Simulation summary

## WSeO6 (space group R-3)
HSE06 results
remark: doubtful: it includes the strain energy of another functional's geometry
mixing enthalpy with respect to R-3c WO3 and R-3c SeO3: -16.34 meV per atom

## W3SeO12 (space group R-3)
r²SCAN results
mixing enthalpy with respect to R-3c WO3 and R-3c SeO3: 0.265 meV per atom